DFT results

Compound & System & Method & Remark & Magnitude of the difference between its faces' vacuum levels [eV] \\
\hline
slab model of the orthorhombic Pbcn HfO$_{2}$ (111) surface (free-standing, 5 cation layers) & indexing cell 4.9 Å × 5.7 Å × 5.2 Å, O-to-NH substitution density of 2 per 48 Å² per side & LDA on r2SCAN+rVV10 geometries & not checked against measurements; it may have no barrier to the lower form; sensitive to the arrangement of H; only metastable & 0.30 \\